DFT results

Formula, Functional, Valence-band offset (RuAl2 minus BaMg2Sb2) [eV], Conduction-band offset (RuAl2 minus BaMg2Sb2) [eV]
RuAl2 (001)/BaMg2Sb2 (0001), r²SCAN+rVV10 with HSE06 band edges, 1.19, 0.62